| Compound | Space group | System | Theory | Remark | Substitutional energy [eV] |
|---|---|---|---|---|---|
| TaMoS3Te | P3m1, No. 156 | substitutional vanadium on the Ta site, 1 out of 4 | DFT (PBEsol) | doubtful: it includes the strain energy of another functional's geometry | 0.6 |
| WMo3Se2Te6 | P3m1 | Fe substituting for W, 1 in 4 | rVV10 | doubtful | 1.2 |
| MoSSe | P-6m2 | As substituting for Se, 1 in 8 | PET-OMat-S+D3(BJ) (machine-learned potential) | - | 1.1 |
| TaW5Mo2 | Pm | Bi substituting for W (next to 2 Mo and 6 W), 1 in 20 | PET-OMat-S (machine-learned potential) | - | 3.5 |